crystal	symmetry	case	functional	result
MoCrC2Se2	P2/m	-	DFT-PBEsol	average distance from the Se site to its 12 nearest neighbors 2.859 Å
Sc2Se2Te	-	isolated sheet, under an in-plane biaxial strain of -1.5%	DFT-PBE	theoretical bandgap energy 0.39 eV
TaVC2	P4/mmm, No. 123	-	DFT-PBE	volume 10.3 A^3/atom
ordered Cd0.25Zn0.75O	Cm, No. 8	12 GPa	DFT-PBE	lattice constant a 11.96 Å; lattice parameter b 3.267 Å; unit cell dimension c 5.643 Å; ρ 6.264 g/cm^3; average nearest-neighbor distance 1.973 Å